First-principles data

Task: estimate the r2SCAN result for Ba6Y3Cu9O20 (Pmmm).
Answer: closest Cu–O contact distance 1.77 Å, closest Y–O contact distance 2.39 Å and closest Ba–O contact distance 2.70 Å

Q: What does r2SCAN give for Ga<sub>12</sub>Pt<sub>7</sub>Ba<sub>2</sub> (P-6, hexagonal)?
A: The closest Pt–Ga contact distance is 2.54 Å, the closest Ba–Ga contact distance is 3.26 Å and the closest Ba–Pt contact distance is 3.32 Å.